Simulation summary

Formula; Space group; Case; Functional; Lowest q = 0 optical phonon frequency ν_opt (minus sign if imaginary) [cm^-1]
zircon-type ScVO4; I41/amd; at 4 GPa; HSE06; 99.09